With AM05, we obtain for LaYHgZn (F-43m) a wavenumber of the lowest-lying optical phonon at the Brillouin zone centre (negative if imaginary) of 86.30 cm^-1. With DFT (r2SCAN), we obtain for NaGeSb (P6₃mc, #186) a wavenumber of the lowest-lying optical phonon at the Brillouin zone centre (negative if imaginary) of 33.03 cm^-1. Calculations on CsRb₂KH₄ (cesium rubidium potassium hydride) (P4/mmm, #123) (-3% biaxial strain in the (001) plane) with PET-OMat-S (machine-learned potential) yield a wavenumber of the lowest-lying optical phonon at the Brillouin zone centre (negative if imaginary) of 39.10 cm^-1. Calculations on intermetallic RuAgZn₂ (P4/mmm, #123) (on the lattice of RuCuZn2) with DFT-PBEsol yield a wavenumber of the lowest-lying optical phonon at the Brillouin zone centre (negative if imaginary) of 140.4 cm^-1, a phonon contribution to the basal-plane electrical resistivity at room temperature of 3.744 μΩ·cm, a c-axis resistivity due to electron-phonon scattering at room temperature of 7.876 μΩ·cm, an electron-phonon coupling constant λ of 0.116 and an electron mean free path at room temperature of 26.29 nm. Calculations on RbAlTe₂ (rubidium aluminum telluride) (C2/c, #15) (on the lattice of CsAlTe2) with DFT (r2SCAN) yield a wavenumber of the lowest-lying optical phonon at the Brillouin zone centre (negative if imaginary) of 15.12 cm^-1, an average ε∞ of 4.147 and a long-wavelength refractive index n∞ averaged over polarisation directions of 2.036. Calculations on LiNaNb₂S₆ (lithium sodium niobium sulfide) (Pmm2, #25) with DFT (r2SCAN) yield a wavenumber of the lowest-lying optical phonon at the Brillouin zone centre (negative if imaginary) of -122.5 cm^-1. Calculations on AgO₂F₆ (P-1, #2) (at 1 GPa) with HSE06+D3(BJ) (remark: doubtful: the cell isn't fully relaxed) yield a wavenumber of the lowest-lying optical phonon at the Brillouin zone centre (negative if imaginary) of 61.37 cm^-1. With DFT (r2SCAN), we obtain for ZnCd₂SeTe₂ (I-4m2, #119) (+3.6% shear strain between [001] and [100]) a wavenumber of the lowest-lying optical phonon at the Brillouin zone centre (negative if imaginary) of 40.66 cm^-1. With rVV10, we obtain for ZrTiTe4 (C2/m) (-1.2% uniaxial strain along [100]) a wavenumber of the lowest-lying optical phonon at the Brillouin zone centre (negative if imaginary) of 46.97 cm^-1. With DFT-PBEsol, we obtain for Si₄S₇O (P1, #1) a wavenumber of the lowest-lying optical phonon at the Brillouin zone centre (negative if imaginary) of 58.08 cm^-1. With DFT-PBEsol, we obtain for intermetallic Ba₂Ag (I4/mmm, #139) a wavenumber of the lowest-lying optical phonon at the Brillouin zone centre (negative if imaginary) of 54.84 cm^-1. Calculations on Ti₃N₄ (titanium nitride) (R-3m, #166) with DFT-PBEsol yield a wavenumber of the lowest-lying optical phonon at the Brillouin zone centre (negative if imaginary) of -46.71 cm^-1.